Computed values

According to r2SCAN + T-matrix and Boltzmann transport, iron incorporated on the carbon sublattice (FeC) in 4H-silicon carbide (4H polytype, quasi-cubic (k) C site, charge +2, 2 unpaired electrons, Fe relaxed off the site, no free-carrier scattering, 1e20 defects/cm³, averaged over directions) (remark: this method missed its lab check on dopants that give free carriers; the defect's scattering is probably a little low; leaves out scattering by the defect's spin or reorientation; may not be converged in the phonon mesh) has a κ_lat at 300 K with boundary scattering (L = 20 nm) of 22.4 W/m·K, a κ_lat at 300 K with boundary scattering (L = 100 nm) of 42.7 W/m·K and a κ_lat at 300 K with boundary scattering (L = 1000 nm) of 69.2 W/m·K.